DFT results

Within ωB97M-V/C-PCM//B3LYP-D4, H₃O⁺-mediated Si–O bond hydrolysis in Si(CH₃)F₂–OSiH₃ (low-k SiCOH cluster model) in aqueous solution (3 further explicit waters, etchant at 1 mol/L, associative path) (remark: this method missed its lab check; probably too high, as the hydronium must stay beside the bond) is found to have a largest free energy barrier at 25 °C measured from the reactants or any preceding minimum of 108.6 kJ/mol and a log10(k_Eyring/s⁻¹) per bond at 25 °C with 1 mol/L etchant of -6.2.

Within LC-ωPBE-D3(BJ)/SMD//B3LYP-D4, the oxidation in water of the germanium–hydrogen bond of GeH(GeH₃)₂-H, a cluster representing germanium, by Br₂ (3 further explicit waters, etchant at 1 mol/L, one-step oxidation) (remark: this method missed its lab check; rough, as its top isn't a saddle; ωB97M-V's barriers for Ge and SiGe are far above those from measured etch rates) is found to have a largest free energy barrier at 25 °C measured from the reactants or any preceding minimum of 25.9 kJ/mol and a log10(k_Eyring/s⁻¹) per bond at 25 °C with 1 mol/L etchant of 8.3.